First-principles data

Formula	Space group	Functional	Result	experiment
Ga2Zn2CuV	P4/nmm	r2SCAN	maximum local moment m_max 0.67 μB; net magnetization 0.00 T; absolute spin polarisation at the Fermi level 0.0 %; FM stabilisation energy against the most favourable competing order -4 meV per magnetic atom	-
ThRb2Br6	P-3m1	r2SCAN+rVV10	ΔE_f -2.02 eV atom⁻¹	-
Ra3SeF4	R-3m	r2SCANh	ΔE_f -3.63 eV atom⁻¹	-
Sr3Ho4O9	R32	r2SCAN	atomic volume 15.9 Å³/atom	-
Lu3Rb3Te2S4	P-3m1	DD-r2SCANH with spin-orbit coupling	calculated E_gap 1.41 eV	-
CuFe2O4	P1	r2SCAN	maximum local moment m_max 3.81 μB; net magnetization 0.80 T; absolute spin polarisation at the Fermi level 92 %; FM stabilisation energy against the most favourable competing order -150 meV per magnetic atom	CuFe2O4 (I41/amd): saturation magnetisation 0.17 T (298 K, slow-cooled)
VK3O3S	P21/m	PBE	magnetic moment 0.00 μB per atom	-
ZnPb2TeO6	R-3	HSE06	calculated E_g^dir 3.66 eV; crystal density 9.06 g/cm^3; E_compound − E_competing phases 51 meV atom⁻¹	-